Crystal, Case, Functional, Remark, Harmonic wavenumber [cm-1]
a-SiO₂ with 4.1 surface OH sites per nm², "band of the bend of OH bonded to Si (one mode per cell) at the reacting site after the step O-H* + O-Si(nPr)Cl2* → (O)2Si(nPr)Cl* + HCl (earlier: Si(nPr)Cl3 binds at O-H and loses Cl as HCl), 1.5 nm² cell", GGA-PBEsol, "such values missed their lab check in r2SCAN+rVV10; one small patch, and a learned potential made the glass; the product may have lower forms", 878